Relaxed structures from a DFT study of an adatom of As on free-standing monolayer 2H-WSe2

They can include metastable forms and reference structures, such as a clean host or a free molecule. Learned potentials proposed many of the starting structures, and made any amorphous part.

A slab (AsSe72W36, charge +1, net moment 2 μB), relaxed in HSE06:
109
Lattice="19.7233 0 0 -9.8616 17.0809 0 0 0 19" pbc="T T F"
Se -0.003 1.896 6.117
Se 3.287 1.9 6.114
Se 6.576 1.896 6.114
Se 9.859 1.897 6.114
Se 13.149 1.9 6.114
Se 16.438 1.896 6.117
Se -1.644 4.745 6.117
Se 1.644 4.744 6.115
Se 4.928 4.744 6.114
Se 8.218 4.747 6.114
Se 11.506 4.743 6.114
Se 14.79 4.744 6.114
Se -3.286 7.59 6.115
Se -0.003 7.59 6.115
Se 3.287 7.594 6.114
Se 6.575 7.59 6.114
Se 9.859 7.591 6.114
Se 13.149 7.594 6.114
Se -4.933 10.437 6.115
Se -1.644 10.44 6.115
Se 1.645 10.437 6.115
Se 4.928 10.437 6.115
Se 8.218 10.44 6.114
Se 11.507 10.437 6.114
Se -6.575 13.288 6.115
Se -3.286 13.284 6.115
Se -0.002 13.284 6.115
Se 3.287 13.288 6.115
Se 6.575 13.284 6.114
Se 9.859 13.284 6.114
Se -8.218 16.131 6.117
Se -4.934 16.131 6.115
Se -1.644 16.134 6.115
Se 1.645 16.131 6.115
Se 4.93 16.132 6.117
Se 8.218 16.135 6.117
W 0.001 -0.001 7.781
W 3.286 0.003 7.778
W 6.572 -0.002 7.778
W 9.864 -0.001 7.778
W 13.148 0.003 7.778
W 16.434 -0.001 7.781
W -1.644 2.849 7.781
W 1.642 2.846 7.777
W 4.933 2.845 7.777
W 8.217 2.85 7.777
W 11.503 2.845 7.777
W 14.794 2.846 7.777
W 0.002 5.692 7.778
W 3.286 5.696 7.777
W 6.572 5.692 7.777
W 9.863 5.693 7.777
W 13.148 5.697 7.777
W 16.433 5.692 7.778
W -4.929 8.539 7.778
W -1.644 8.543 7.778
W 1.641 8.539 7.778
W 4.933 8.539 7.777
W 8.217 8.543 7.777
W 11.502 8.539 7.777
W -6.575 11.39 7.777
W -3.29 11.385 7.778
W 0.002 11.386 7.778
W 3.286 11.39 7.778
W 6.572 11.386 7.777
W 9.864 11.386 7.777
W -4.929 14.233 7.778
W -1.644 14.237 7.778
W 1.641 14.232 7.778
W 4.933 14.233 7.778
W 8.217 14.236 7.777
W 11.502 14.232 7.778
Se -0.001 1.898 9.443
Se 3.287 1.901 9.441
Se 6.576 1.897 9.44
Se 9.859 1.897 9.44
Se 13.148 1.901 9.441
Se 16.436 1.898 9.443
Se -1.644 4.748 9.442
Se 1.646 4.743 9.44
Se 4.929 4.744 9.439
Se 8.218 4.747 9.44
Se 11.506 4.744 9.439
Se 14.789 4.744 9.441
Se -3.286 7.59 9.441
Se -0.002 7.591 9.441
Se 3.287 7.593 9.44
Se 6.576 7.59 9.44
Se 9.859 7.59 9.44
Se 13.148 7.594 9.44
Se -4.934 10.437 9.44
Se -1.644 10.441 9.441
Se 1.645 10.437 9.44
Se 4.928 10.437 9.44
Se 8.218 10.44 9.439
Se 11.506 10.437 9.44
Se -6.575 13.287 9.441
Se -3.286 13.284 9.441
Se -0.003 13.284 9.441
Se 3.287 13.287 9.441
Se 6.576 13.283 9.441
Se 9.859 13.283 9.44
Se -8.216 16.13 9.442
Se -4.933 16.131 9.441
Se -1.644 16.134 9.44
Se 1.645 16.131 9.441
Se 4.928 16.131 9.442
Se 8.218 16.132 9.443
As 18.135 0.948 12.886

A slab (AsSe72W36, net moment 3 μB), relaxed in HSE06:
109
Lattice="19.7233 0 0 -9.8616 17.0809 0 0 0 19" pbc="T T F"
Se -0.001 1.898 6.102
Se 3.287 1.897 6.1
Se 6.575 1.897 6.099
Se 9.862 1.898 6.099
Se 13.15 1.898 6.1
Se 16.437 1.897 6.103
Se -1.643 4.744 6.102
Se 1.643 4.745 6.1
Se 4.931 4.744 6.099
Se 8.218 4.744 6.099
Se 11.506 4.744 6.099
Se 14.793 4.745 6.1
Se -3.287 7.591 6.1
Se 0 7.591 6.1
Se 3.287 7.591 6.099
Se 6.574 7.591 6.099
Se 9.862 7.591 6.099
Se 13.15 7.591 6.099
Se -4.931 10.438 6.1
Se -1.643 10.438 6.1
Se 1.644 10.438 6.1
Se 4.931 10.438 6.099
Se 8.218 10.438 6.099
Se 11.506 10.438 6.099
Se -6.575 13.286 6.1
Se -3.287 13.285 6.1
Se 0 13.285 6.1
Se 3.288 13.285 6.1
Se 6.575 13.285 6.1
Se 9.862 13.285 6.1
Se -8.219 16.133 6.102
Se -4.931 16.132 6.1
Se -1.643 16.132 6.1
Se 1.645 16.132 6.1
Se 4.932 16.133 6.102
Se 8.218 16.132 6.102
W 0 0 7.765
W 3.287 0 7.762
W 6.575 0 7.761
W 9.862 0 7.761
W 13.149 0 7.762
W 16.436 0 7.765
W -1.644 2.847 7.765
W 1.644 2.847 7.762
W 4.931 2.847 7.761
W 8.218 2.847 7.76
W 11.505 2.847 7.761
W 14.792 2.847 7.762
W -3.287 5.694 7.763
W 0 5.694 7.762
W 3.287 5.694 7.761
W 6.575 5.693 7.76
W 9.862 5.693 7.76
W 13.149 5.694 7.761
W -4.931 8.54 7.761
W -1.643 8.541 7.762
W 1.644 8.54 7.761
W 4.931 8.54 7.76
W 8.218 8.54 7.76
W 11.506 8.54 7.76
W -6.574 11.387 7.761
W -3.287 11.387 7.761
W 0 11.387 7.761
W 3.288 11.387 7.761
W 6.575 11.387 7.761
W 9.862 11.387 7.761
W -8.218 14.234 7.762
W -4.931 14.234 7.761
W -1.643 14.234 7.761
W 1.644 14.234 7.761
W 4.931 14.234 7.762
W 8.218 14.233 7.762
Se 0.002 1.899 9.425
Se 3.288 1.898 9.423
Se 6.575 1.898 9.422
Se 9.862 1.898 9.422
Se 13.148 1.898 9.423
Se 16.435 1.899 9.425
Se -1.643 4.746 9.425
Se 1.645 4.745 9.423
Se 4.931 4.745 9.422
Se 8.218 4.745 9.422
Se 11.505 4.745 9.422
Se 14.792 4.745 9.423
Se -3.287 7.592 9.423
Se 0.001 7.592 9.423
Se 3.288 7.592 9.422
Se 6.575 7.591 9.422
Se 9.862 7.591 9.422
Se 13.149 7.592 9.422
Se -4.931 10.438 9.422
Se -1.643 10.439 9.423
Se 1.644 10.438 9.422
Se 4.931 10.438 9.422
Se 8.218 10.438 9.422
Se 11.505 10.438 9.422
Se -6.574 13.285 9.423
Se -3.287 13.285 9.423
Se 0 13.285 9.423
Se 3.287 13.285 9.423
Se 6.575 13.284 9.423
Se 9.862 13.284 9.423
Se -8.217 16.131 9.425
Se -4.93 16.132 9.423
Se -1.643 16.132 9.422
Se 1.643 16.132 9.423
Se 4.93 16.131 9.425
Se 8.218 16.13 9.425
As 18.072 0.947 12.901

A slab (AsSe72W36, charge -1, net moment 4 μB), relaxed in HSE06:
109
Lattice="19.7233 0 0 -9.8616 17.0809 0 0 0 19" pbc="T T F"
Se 0 1.897 6.146
Se 3.287 1.899 6.145
Se 6.574 1.898 6.144
Se 9.862 1.898 6.144
Se 13.149 1.899 6.145
Se 16.436 1.898 6.146
Se -1.644 4.745 6.146
Se 1.643 4.745 6.144
Se 4.931 4.744 6.144
Se 8.218 4.745 6.143
Se 11.505 4.745 6.144
Se 14.793 4.745 6.144
Se -3.288 7.591 6.145
Se 0 7.591 6.145
Se 3.287 7.592 6.144
Se 6.574 7.591 6.143
Se 9.862 7.591 6.144
Se 13.149 7.592 6.144
Se -4.931 10.438 6.144
Se -1.644 10.439 6.144
Se 1.643 10.438 6.144
Se 4.931 10.438 6.144
Se 8.218 10.439 6.144
Se 11.505 10.438 6.144
Se -6.575 13.286 6.145
Se -3.288 13.285 6.144
Se 0 13.285 6.144
Se 3.287 13.286 6.145
Se 6.574 13.285 6.145
Se 9.862 13.285 6.145
Se -8.22 16.132 6.146
Se -4.931 16.132 6.145
Se -1.644 16.133 6.144
Se 1.643 16.132 6.145
Se 4.932 16.132 6.146
Se 8.218 16.133 6.146
W 0 0 7.805
W 3.287 0 7.804
W 6.574 0 7.803
W 9.861 0 7.803
W 13.149 0 7.803
W 16.436 0 7.805
W -1.644 2.847 7.805
W 1.644 2.848 7.803
W 4.931 2.847 7.802
W 8.218 2.847 7.802
W 11.505 2.847 7.802
W 14.791 2.848 7.803
W -3.288 5.694 7.803
W 0 5.694 7.803
W 3.287 5.694 7.802
W 6.574 5.694 7.802
W 9.861 5.694 7.802
W 13.148 5.694 7.802
W -4.931 8.541 7.803
W -1.644 8.541 7.803
W 1.643 8.541 7.802
W 4.931 8.541 7.802
W 8.218 8.541 7.802
W 11.505 8.541 7.802
W -6.575 11.387 7.803
W -3.288 11.387 7.803
W 0 11.387 7.803
W 3.287 11.387 7.802
W 6.574 11.387 7.802
W 9.861 11.387 7.802
W -8.218 14.234 7.804
W -4.931 14.234 7.803
W -1.644 14.234 7.803
W 1.643 14.234 7.803
W 4.931 14.234 7.803
W 8.218 14.233 7.803
Se 0.001 1.898 9.462
Se 3.288 1.899 9.462
Se 6.574 1.898 9.461
Se 9.862 1.898 9.461
Se 13.148 1.899 9.462
Se 16.434 1.898 9.462
Se -1.644 4.746 9.463
Se 1.644 4.745 9.462
Se 4.931 4.745 9.461
Se 8.218 4.746 9.46
Se 11.504 4.745 9.461
Se 14.792 4.745 9.462
Se -3.288 7.592 9.461
Se 0 7.592 9.461
Se 3.287 7.592 9.461
Se 6.574 7.591 9.46
Se 9.862 7.591 9.46
Se 13.148 7.593 9.461
Se -4.931 10.438 9.461
Se -1.644 10.439 9.461
Se 1.643 10.438 9.461
Se 4.931 10.438 9.461
Se 8.218 10.438 9.461
Se 11.504 10.438 9.461
Se -6.574 13.285 9.461
Se -3.288 13.285 9.461
Se 0 13.285 9.461
Se 3.287 13.286 9.461
Se 6.573 13.284 9.461
Se 9.862 13.284 9.461
Se -8.218 16.131 9.463
Se -4.93 16.132 9.461
Se -1.644 16.133 9.461
Se 1.642 16.132 9.461
Se 4.93 16.131 9.463
Se 8.218 16.131 9.462
As 18.109 0.924 12.857

A slab (AsSe72W36, charge +1, net moment 2 μB), relaxed in rev-vdW-DF2:
109
Lattice="19.8263 0 0 -9.9132 17.1701 0 0 0 19" pbc="T T F"
Se -0.006 1.918 6.676
Se 3.311 1.918 6.676
Se 6.612 1.91 6.682
Se 9.915 1.909 6.677
Se 13.216 1.909 6.677
Se 16.518 1.91 6.682
Se -1.655 4.772 6.68
Se 1.652 4.766 6.689
Se 4.96 4.772 6.68
Se 8.263 4.77 6.677
Se 11.565 4.769 6.676
Se 14.868 4.77 6.677
Se -3.304 7.631 6.679
Se 0 7.631 6.681
Se 3.305 7.631 6.681
Se 6.609 7.631 6.679
Se 9.913 7.629 6.677
Se 13.217 7.629 6.677
Se -4.956 10.489 6.68
Se -1.653 10.493 6.681
Se 1.652 10.493 6.681
Se 4.957 10.493 6.681
Se 8.261 10.489 6.68
Se 11.566 10.489 6.682
Se -6.603 13.344 6.675
Se 9.908 13.344 6.675
Se -3.307 13.356 6.689
Se 0 13.355 6.681
Se 3.305 13.355 6.681
Se 6.612 13.356 6.689
Se -8.261 16.216 6.732
Se -4.945 16.217 6.675
Se -1.648 16.218 6.68
Se 1.652 16.216 6.679
Se 4.953 16.218 6.68
Se 8.249 16.217 6.675
W 3.358 0.031 8.364
W 6.615 0 8.365
W 9.915 0.003 8.361
W 13.215 0.003 8.361
W 16.516 0 8.365
W 19.773 0.031 8.364
W -1.656 2.867 8.365
W 1.652 2.85 8.37
W 4.96 2.867 8.365
W 8.265 2.864 8.361
W 11.565 2.863 8.359
W 14.865 2.864 8.361
W -0.004 5.724 8.364
W 3.308 5.724 8.364
W 6.613 5.724 8.361
W 9.915 5.723 8.359
W 13.216 5.722 8.359
W 16.518 5.724 8.361
W -1.653 8.585 8.363
W 1.652 8.584 8.363
W 4.957 8.585 8.363
W 8.263 8.582 8.361
W 11.565 8.58 8.361
W 14.868 8.582 8.361
W -6.606 11.441 8.365
W -3.306 11.443 8.364
W -0.001 11.447 8.363
W 3.305 11.447 8.363
W 6.611 11.443 8.364
W 9.911 11.441 8.365
W 11.565 14.247 8.364
W -4.967 14.314 8.37
W -1.65 14.312 8.364
W 1.652 14.309 8.363
W 4.954 14.312 8.364
W 8.271 14.315 8.37
Se -8.261 16.216 9.946
Se 6.618 1.913 10.045
Se 9.916 1.91 10.043
Se 13.214 1.91 10.043
Se 16.513 1.913 10.045
Se -1.658 4.776 10.046
Se 1.652 4.771 10.044
Se 4.963 4.776 10.046
Se 8.265 4.771 10.043
Se 11.565 4.769 10.042
Se 14.866 4.771 10.043
Se -3.305 7.63 10.044
Se 0 7.632 10.045
Se 3.305 7.632 10.046
Se 6.61 7.631 10.044
Se 9.914 7.627 10.043
Se 13.217 7.627 10.043
Se -4.954 10.484 10.046
Se -1.651 10.492 10.045
Se 1.652 10.493 10.044
Se 4.956 10.492 10.046
Se 8.259 10.484 10.046
Se 11.566 10.483 10.045
Se -3.303 13.354 10.044
Se 0.001 13.354 10.045
Se 3.303 13.354 10.045
Se 6.608 13.354 10.044
Se -1.644 16.218 10.046
Se 1.652 16.218 10.044
Se 4.948 16.218 10.046
Se -0.012 1.925 10.058
Se 3.316 1.925 10.058
Se -6.599 13.336 10.058
Se 9.904 13.336 10.058
Se -4.936 16.218 10.058
Se 8.24 16.218 10.058
As -8.259 16.216 12.325

A slab (AsSe72W36, net moment 3 μB), relaxed in r2SCAN+rVV10:
109
Lattice="19.7951 0 0 -9.8975 17.143 0 0 0 19" pbc="T T F"
Se -0.001 1.904 6.325
Se 3.3 1.904 6.323
Se 6.599 1.904 6.325
Se 9.897 1.904 6.325
Se 13.195 1.904 6.323
Se 16.496 1.904 6.325
Se -1.649 4.761 6.326
Se 1.65 4.763 6.323
Se 4.949 4.762 6.324
Se 8.248 4.762 6.324
Se 11.547 4.762 6.324
Se 14.846 4.763 6.323
Se -3.299 7.619 6.326
Se 0 7.619 6.326
Se 3.299 7.62 6.325
Se 6.598 7.619 6.324
Se 9.898 7.619 6.324
Se 13.197 7.62 6.325
Se -4.948 10.477 6.326
Se -1.65 10.476 6.327
Se 1.649 10.476 6.326
Se 4.948 10.476 6.325
Se 8.248 10.476 6.324
Se 11.548 10.476 6.325
Se -6.598 13.334 6.326
Se -3.299 13.333 6.327
Se 0 13.333 6.327
Se 3.299 13.334 6.326
Se 6.597 13.333 6.323
Se 9.899 13.333 6.323
Se -8.249 16.191 6.326
Se -4.949 16.19 6.326
Se -1.65 16.19 6.326
Se 1.65 16.19 6.326
Se 4.949 16.191 6.326
Se 8.248 16.191 6.324
W -0.001 0 7.991
W 3.299 0 7.99
W 6.598 0 7.991
W 9.897 0 7.991
W 13.197 0 7.99
W 16.496 0 7.991
W -1.65 2.857 7.991
W 1.652 2.858 7.986
W 4.949 2.857 7.989
W 8.248 2.857 7.99
W 11.547 2.857 7.989
W 14.844 2.858 7.986
W -3.299 5.714 7.99
W 0 5.714 7.99
W 3.299 5.715 7.989
W 6.598 5.714 7.989
W 9.897 5.714 7.989
W 13.196 5.715 7.989
W -4.949 8.571 7.991
W -1.65 8.571 7.991
W 1.65 8.571 7.991
W 4.949 8.571 7.99
W 8.248 8.571 7.989
W 11.547 8.571 7.99
W -6.598 11.429 7.991
W -3.299 11.429 7.991
W 0 11.429 7.991
W 3.299 11.429 7.991
W 6.598 11.428 7.989
W 9.898 11.428 7.989
W -8.249 14.286 7.99
W -4.949 14.286 7.991
W -1.65 14.286 7.991
W 1.65 14.286 7.991
W 4.949 14.286 7.99
W 8.248 14.284 7.986
Se 0.003 1.907 9.653
Se 3.299 1.906 9.654
Se 6.598 1.905 9.655
Se 9.898 1.905 9.655
Se 13.196 1.906 9.654
Se 16.492 1.907 9.653
Se -1.65 4.761 9.657
Se 1.651 4.761 9.654
Se 4.949 4.762 9.654
Se 8.248 4.762 9.654
Se 11.547 4.762 9.654
Se 14.845 4.761 9.654
Se -3.299 7.618 9.656
Se 0 7.618 9.656
Se 3.3 7.619 9.655
Se 6.599 7.619 9.654
Se 9.897 7.619 9.654
Se 13.196 7.619 9.655
Se -4.949 10.476 9.656
Se -1.65 10.476 9.657
Se 1.65 10.476 9.656
Se 4.949 10.476 9.655
Se 8.248 10.476 9.654
Se 11.547 10.476 9.655
Se -6.599 13.334 9.656
Se -3.299 13.334 9.657
Se 0 13.334 9.656
Se 3.3 13.334 9.656
Se 6.599 13.333 9.654
Se 9.896 13.333 9.654
Se -8.249 16.191 9.657
Se -4.949 16.191 9.656
Se -1.65 16.191 9.656
Se 1.65 16.191 9.656
Se 4.949 16.191 9.657
Se 8.248 16.187 9.653
As 18.145 0.955 12.677

A slab (AsSe72W36, net moment 3 μB), relaxed in rev-vdW-DF2:
109
Lattice="19.8263 0 0 -9.9132 17.1701 0 0 0 19" pbc="T T F"
Se -0.002 1.907 6.419
Se 3.305 1.907 6.415
Se 6.608 1.908 6.414
Se 9.912 1.908 6.413
Se 13.216 1.907 6.413
Se 16.523 1.907 6.418
Se -1.652 4.767 6.42
Se 1.651 4.771 6.416
Se 4.956 4.769 6.415
Se 8.261 4.769 6.413
Se 11.565 4.77 6.413
Se 14.871 4.771 6.414
Se -3.304 7.63 6.416
Se 0 7.63 6.417
Se 3.304 7.631 6.415
Se 6.608 7.631 6.414
Se 9.913 7.631 6.413
Se 13.218 7.632 6.413
Se -4.956 10.493 6.414
Se -1.652 10.492 6.415
Se 1.652 10.492 6.415
Se 4.956 10.492 6.414
Se 8.261 10.493 6.414
Se 11.566 10.493 6.413
Se -6.61 13.356 6.415
Se -3.305 13.355 6.414
Se 0 13.354 6.414
Se 3.305 13.355 6.415
Se 6.607 13.354 6.414
Se 9.914 13.355 6.414
Se -8.264 16.218 6.419
Se -4.958 16.217 6.416
Se -1.653 16.216 6.414
Se 1.653 16.216 6.415
Se 4.959 16.217 6.418
Se 8.261 16.218 6.418
W -0.001 0 8.103
W 3.303 0 8.099
W 6.608 0 8.096
W 9.913 0 8.095
W 13.218 0.001 8.097
W 16.522 0.001 8.102
W -1.653 2.861 8.103
W 1.655 2.864 8.095
W 4.957 2.861 8.096
W 8.261 2.862 8.095
W 11.564 2.861 8.094
W 14.866 2.864 8.093
W -3.305 5.723 8.098
W 0 5.722 8.1
W 3.304 5.724 8.097
W 6.609 5.723 8.095
W 9.913 5.724 8.094
W 13.217 5.724 8.095
W -4.957 8.585 8.095
W -1.652 8.585 8.097
W 1.652 8.585 8.097
W 4.957 8.585 8.095
W 8.261 8.585 8.094
W 11.565 8.585 8.094
W -6.609 11.447 8.095
W -3.305 11.447 8.095
W 0 11.447 8.096
W 3.304 11.446 8.096
W 6.608 11.446 8.095
W 9.914 11.446 8.094
W -8.262 14.309 8.098
W -4.957 14.309 8.096
W -1.652 14.308 8.095
W 1.652 14.308 8.096
W 4.957 14.309 8.097
W 8.261 14.304 8.093
Se 0.003 1.91 9.781
Se 3.306 1.909 9.779
Se 6.61 1.908 9.777
Se 9.912 1.908 9.776
Se 13.215 1.909 9.777
Se 16.517 1.91 9.78
Se -1.653 4.769 9.783
Se 1.654 4.77 9.779
Se 4.958 4.77 9.777
Se 8.261 4.77 9.776
Se 11.565 4.77 9.775
Se 14.867 4.77 9.777
Se -3.305 7.632 9.778
Se 0 7.632 9.779
Se 3.305 7.632 9.778
Se 6.61 7.631 9.776
Se 9.913 7.631 9.775
Se 13.217 7.632 9.776
Se -4.957 10.493 9.777
Se -1.652 10.494 9.777
Se 1.652 10.493 9.777
Se 4.957 10.492 9.777
Se 8.261 10.492 9.775
Se 11.565 10.492 9.776
Se -6.609 13.354 9.777
Se -3.304 13.354 9.777
Se 0 13.355 9.777
Se 3.304 13.354 9.777
Se 6.608 13.352 9.777
Se 9.913 13.352 9.777
Se -8.262 16.216 9.782
Se -4.956 16.216 9.778
Se -1.652 16.216 9.776
Se 1.651 16.216 9.777
Se 4.956 16.216 9.781
Se 8.26 16.212 9.78
As 18.182 0.954 12.587

A slab (AsSe72W36, charge -1), relaxed in rev-vdW-DF2:
109
Lattice="19.8263 0 0 -9.9132 17.1701 0 0 0 19" pbc="T T F"
Se -0.001 1.924 6.688
Se 3.306 1.925 6.688
Se 6.604 1.905 6.724
Se 9.913 1.906 6.724
Se 13.217 1.906 6.724
Se 16.526 1.905 6.723
Se -1.651 4.774 6.722
Se 1.652 4.767 6.73
Se 4.956 4.774 6.723
Se 8.259 4.771 6.725
Se 11.565 4.77 6.726
Se 14.871 4.77 6.724
Se -3.302 7.633 6.73
Se 0.002 7.633 6.729
Se 3.303 7.633 6.73
Se 6.607 7.633 6.731
Se 9.912 7.632 6.725
Se 13.219 7.632 6.724
Se -4.952 10.491 6.722
Se -1.65 10.493 6.729
Se 1.653 10.493 6.734
Se 4.955 10.493 6.73
Se 8.257 10.492 6.723
Se 11.566 10.498 6.724
Se -6.595 13.345 6.688
Se 9.9 13.345 6.688
Se -3.306 13.355 6.73
Se 0.001 13.352 6.729
Se 3.304 13.352 6.729
Se 6.611 13.356 6.73
Se -8.261 16.216 6.729
Se -4.941 16.209 6.688
Se -1.649 16.213 6.722
Se 1.652 16.213 6.73
Se 4.953 16.213 6.722
Se 8.246 16.209 6.688
W 3.348 0.025 8.365
W 9.911 0 8.406
W 13.22 0 8.406
W 19.783 0.025 8.364
W 1.652 2.836 8.393
W -1.637 2.862 8.395
W 4.941 2.862 8.396
W 8.261 2.862 8.402
W 11.565 2.86 8.405
W 14.87 2.861 8.402
W -3.303 5.721 8.406
W -0.003 5.724 8.407
W 3.308 5.724 8.407
W 6.607 5.721 8.407
W 9.912 5.724 8.405
W 13.219 5.724 8.405
W -4.958 8.587 8.407
W -1.649 8.587 8.411
W 1.652 8.584 8.413
W 4.954 8.587 8.412
W 8.263 8.588 8.407
W 11.566 8.585 8.403
W -3.305 11.443 8.407
W -0.001 11.447 8.413
W 3.306 11.448 8.413
W 6.61 11.444 8.407
W -6.601 11.46 8.396
W 9.906 11.461 8.396
W -4.978 14.321 8.393
W -1.65 14.311 8.407
W 1.652 14.305 8.411
W 4.954 14.311 8.407
W 8.283 14.321 8.393
W 11.566 14.259 8.365
W -3.312 17.157 8.396
W 6.617 17.157 8.395
Se -8.261 16.217 10.041
Se 0.005 1.885 10.087
Se 3.299 1.885 10.087
Se 6.598 1.902 10.074
Se 9.91 1.908 10.086
Se 13.221 1.908 10.085
Se 16.532 1.902 10.074
Se 1.652 4.749 10.076
Se -1.65 4.761 10.086
Se 4.954 4.761 10.086
Se 8.26 4.767 10.086
Se 11.565 4.769 10.085
Se 14.871 4.766 10.085
Se -3.306 7.63 10.087
Se 0 7.627 10.093
Se 3.304 7.627 10.093
Se 6.61 7.63 10.087
Se 9.915 7.634 10.086
Se 13.216 7.634 10.086
Se -4.962 10.499 10.086
Se -1.655 10.495 10.093
Se 1.652 10.493 10.093
Se 4.96 10.495 10.093
Se 8.267 10.5 10.086
Se 11.566 10.505 10.075
Se -6.626 13.37 10.088
Se -3.322 13.365 10.077
Se -0.003 13.356 10.093
Se 3.308 13.356 10.093
Se 6.626 13.365 10.076
Se 9.931 13.371 10.088
Se -4.979 16.224 10.087
Se -1.661 16.218 10.086
Se 1.652 16.218 10.087
Se 4.965 16.218 10.086
Se 8.283 16.224 10.087
As -8.259 16.215 12.312
